DFT results

- GaAl7N8 (space group Cm, monoclinic), Ni dopant on an Al site, chemically ordered alloy, 2a site, 4 N neighbors, mean bond length 1.90 Å: r2SCAN meta-GGA unpaired electrons (charge +2) 1, unpaired electrons (charge +1) 2, unpaired electrons (charge 0) 3, unpaired electrons (charge -1) 2, unpaired electrons (charge -2) 1, local moment on the Ni atom (charge +2, in its PAW sphere) 0.77 μB
- 3C-carborundum, Cu dopant on a Si site: r2SCAN meta-GGA (remark: the spin is unsure) unpaired electrons (charge 0) 3, unpaired electrons (charge -1) 2, unpaired electrons (charge -2) 1, local moment on the Cu atom (charge 0, in its PAW sphere) 0.66 μB, local moment on the Cu atom (charge -1, in its PAW sphere) 0.54 μB, local moment on the Cu atom (charge -2, in its PAW sphere) 0.35 μB
- zincblende GeSi, Ru dopant on a Ge site: r2SCAN meta-GGA unpaired electrons (charge 0) 0.0, unpaired electrons (charge -1) 1, local moment on the Ru atom (charge -1, in its PAW sphere) 0.29 μB
- HfO2 (space group Pca21), Si on Hf's site: r2SCAN meta-GGA unpaired electrons (charge 0) 0.0, unpaired electrons (charge -1) 1, unpaired electrons (charge -2) 0.0, local moment on the Si atom (charge -1, in its PAW sphere) 0.35 μB
- wurtzite beryllia (space group P6_3mc, hexagonal), Ge dopant on a Be site: r2SCAN meta-GGA unpaired electrons (charge -4) 0.0, local moment on the Ge atom (charge +1, in its PAW sphere) 0.27 μB, local moment on the Ge atom (charge -1, in its PAW sphere) 0.35 μB, local moment on the Ge atom (charge -3, in its PAW sphere) 0.32 μB
- beta-trisilicon tetranitride, As interstitial defect: r2SCAN meta-GGA (remark: the spin is unsure; a lower state may be missing) unpaired electrons (charge +3) 0.0, unpaired electrons (charge +2) 1, unpaired electrons (charge +1) 0.0, unpaired electrons (charge 0) 1, unpaired electrons (charge -1) 0.0, unpaired electrons (charge -3) 0.0
- HfSiO4 (space group I41/amd), P on Hf's site: r2SCAN meta-GGA unpaired electrons (charge +1) 0.0, unpaired electrons (charge -1) 0.0, unpaired electrons (charge -2) 1, unpaired electrons (charge -3) 0.0, local moment on the P atom (charge -2, in its PAW sphere) 0.43 μB
- Dy2O3 (dysprosium(III) oxide) (space group Ia-3, cubic), F interstitial defect: r2SCAN meta-GGA (remark: a lower state may be missing) unpaired electrons (charge 0) 1, unpaired electrons (charge -1) 0.0
- corundum-type gallia, Pt dopant on a Ga site: r2SCAN meta-GGA (remark: the spin is unsure) unpaired electrons (charge +2) 1, unpaired electrons (charge +1) 0.0, unpaired electrons (charge 0) 1, local moment on the Pt atom (charge +2, in its PAW sphere) 0.34 μB
- As2Se3 (arsenic(III) selenide) (space group C2/m, monoclinic), Ni interstitial defect: r2SCAN+rVV10 (remark: a lower state may be missing) unpaired electrons (charge +2) 2, unpaired electrons (charge +1) 1, unpaired electrons (charge 0) 0.0, local moment on the Ni atom (charge +2, in its PAW sphere) 1.21 μB, local moment on the Ni atom (charge +1, in its PAW sphere) 0.64 μB
- tetragonal stannous oxide, Co dopant on a Sn site: r2SCAN+rVV10 unpaired electrons (charge 0) 3, local moment on the Co atom (charge 0, in its PAW sphere) 2.58 μB
- rutile MgF2 (space group P42/mnm), interstitial B: r2SCAN meta-GGA (remark: the spin is unsure; a lower state may be missing) unpaired electrons (charge +3) 0.0, unpaired electrons (charge +2) 1, unpaired electrons (charge +1) 0.0, unpaired electrons (charge 0) 1, unpaired electrons (charge -1) 2, local moment on the B atom (charge +2, in its PAW sphere) 0.40 μB
- 2H-molybdenum(IV) sulfide, Cr interstitial defect: r2SCAN+rVV10 (remark: a lower state may be missing) unpaired electrons (charge +2) 4, unpaired electrons (charge +1) 5, local moment on the Cr atom (charge +2, in its PAW sphere) 3.25 μB, local moment on the Cr atom (charge +1, in its PAW sphere) 3.56 μB
- cubic Sc2O3 (space group Ia-3), interstitial B: r2SCAN meta-GGA (remark: the spin is unsure; a lower state may be missing) unpaired electrons (charge +3) 0.0, unpaired electrons (charge +1) 0.0, unpaired electrons (charge 0) 1, unpaired electrons (charge -1) 0.0, local moment on the B atom (charge 0, in its PAW sphere) 0.18 μB
- HfZrO4 (hafnium zirconate) (space group P-1, triclinic), Si dopant on a Hf site, alloy with ordered site occupancies: r2SCAN meta-GGA unpaired electrons (charge +4) 0.0, unpaired electrons (charge +3) 1, unpaired electrons (charge +2) 0.0, unpaired electrons (charge 0) 0.0, unpaired electrons (charge -1) 1, unpaired electrons (charge -2) 0.0
- zincblende indium(III) phosphide, Ir dopant on an In site: r2SCAN+rVV10 (remark: the spin is unsure) unpaired electrons (charge +2) 0.0, unpaired electrons (charge +1) 1, unpaired electrons (charge 0) 0.0, unpaired electrons (charge -1) 1, local moment on the Ir atom (charge +1, in its PAW sphere) 0.35 μB, local moment on the Ir atom (charge -1, in its PAW sphere) 0.38 μB
- B-tantalum(V) oxide, Pt dopant on a Ta site: r2SCAN meta-GGA (remark: the spin is unsure) unpaired electrons (charge -3) 0.0, local moment on the Pt atom (charge +3, in its PAW sphere) 0.48 μB, local moment on the Pt atom (charge +2, in its PAW sphere) 0.71 μB, local moment on the Pt atom (charge +1, in its PAW sphere) 0.56 μB, local moment on the Pt atom (charge 0, in its PAW sphere) 0.27 μB, local moment on the Pt atom (charge -2, in its PAW sphere) 0.60 μB
- diamond cubic elemental silicon, substitutional Mo: r2SCAN meta-GGA (remark: the spin is unsure) unpaired electrons (charge 0) 2, unpaired electrons (charge -1) 1, local moment on the Mo atom (charge 0, in its PAW sphere) 1.66 μB, local moment on the Mo atom (charge -1, in its PAW sphere) 0.85 μB
- zincblende gallium(III) phosphide, Si dopant on a P site: r2SCAN meta-GGA unpaired electrons (charge 0) 1, unpaired electrons (charge -1) 0.0, local moment on the Si atom (charge 0, in its PAW sphere) 0.08 μB
- cubic boron nitride, P dopant on a B site: r2SCAN meta-GGA unpaired electrons (charge +2) 0.0, unpaired electrons (charge +1) 1, unpaired electrons (charge 0) 0.0, local moment on the P atom (charge +1, in its PAW sphere) 0.18 μB
- bixbyite In2O3 (space group Ia-3), interstitial Ag: r2SCAN meta-GGA (remark: the spin is unsure; a lower state may be missing) unpaired electrons (charge +3) 2, unpaired electrons (charge +2) 1, unpaired electrons (charge +1) 0.0, local moment on the Ag atom (charge +3, in its PAW sphere) 0.49 μB, local moment on the Ag atom (charge +2, in its PAW sphere) 0.28 μB
- rutile (titania), Ag dopant on a Ti site: r2SCAN meta-GGA (remark: the spin is unsure) unpaired electrons (charge +1) 0.0, unpaired electrons (charge 0) 1, unpaired electrons (charge -2) 1, unpaired electrons (charge -3) 0.0, local moment on the Ag atom (charge 0, in its PAW sphere) 0.35 μB, local moment on the Ag atom (charge -2, in its PAW sphere) 0.47 μB
- zinc-blende AlAs (space group F-43m), interstitial P: r2SCAN meta-GGA (remark: the spin is unsure; a lower state may be missing; the guest may have taken a host atom's site) unpaired electrons (charge +1) 0.0
- quartz-type germanium oxide, Cl dopant on an O site: r2SCAN meta-GGA unpaired electrons (charge +1) 0.0, unpaired electrons (charge 0) 1, unpaired electrons (charge -1) 0.0
- Al7BN8 (space group Cm), interstitial Na, an ordered alloy: r2SCAN meta-GGA (remark: a lower state may be missing) unpaired electrons (charge +1) 0.0, unpaired electrons (charge 0) 1, local moment on the Na atom (charge 0, in its PAW sphere) 0.01 μB
- corundum (aluminium oxide), Si dopant on an O site: r2SCAN meta-GGA unpaired electrons (charge +6) 0.0, unpaired electrons (charge +4) 0.0, unpaired electrons (charge +3) 1, unpaired electrons (charge +1) 1, unpaired electrons (charge 0) 0.0, unpaired electrons (charge -1) 1
- YAl3N4 (space group Cm, monoclinic), Zr dopant on an Al site, chemically ordered alloy, 2a site, 4 N neighbors, mean bond length 1.95 Å: r2SCAN meta-GGA unpaired electrons (charge +1) 0.0, unpaired electrons (charge 0) 1
- tetragonal perovskite barium titanium oxide, B dopant on an O site, substitutional site 1b, coordination number 2 with Ti ligands, mean bond length at the site 2.05 Å: r2SCAN meta-GGA (remark: the perfect host is probably unstable at 0 K) unpaired electrons (charge +5) 0.0, unpaired electrons (charge -2) 1, unpaired electrons (charge -3) 0.0
- rutile stannic oxide (space group P4_2/mnm, tetragonal), Mo interstitial defect: r2SCAN meta-GGA (remark: the spin is unsure; a lower state may be missing; the guest may have taken a host atom's site) unpaired electrons (charge +6) 0.0, unpaired electrons (charge +5) 1, unpaired electrons (charge +4) 2, local moment on the Mo atom (charge +5, in its PAW sphere) 0.82 μB, local moment on the Mo atom (charge +4, in its PAW sphere) 1.59 μB
- ZrO2 (zirconium oxide) (space group P4_2/nmc, tetragonal), N dopant on an O site: r2SCAN meta-GGA unpaired electrons (charge +5) 0.0, unpaired electrons (charge +4) 1, unpaired electrons (charge +3) 0.0, unpaired electrons (charge +2) 1, unpaired electrons (charge +1) 0.0, unpaired electrons (charge -1) 0.0
- In3AlAs4 (space group P-43m, cubic), N interstitial defect, alloy with ordered site occupancies: r2SCAN+rVV10 (remark: a lower state may be missing) unpaired electrons (charge +1) 0.0, unpaired electrons (charge 0) 1, unpaired electrons (charge -1) 0.0
- 2H-WSe2 (space group P63/mmc), interstitial Cu: r2SCAN+rVV10 (remark: a lower state may be missing; the spin is unsure) unpaired electrons (charge +1) 0.0, unpaired electrons (charge 0) 1, local moment on the Cu atom (charge 0, in its PAW sphere) 0.07 μB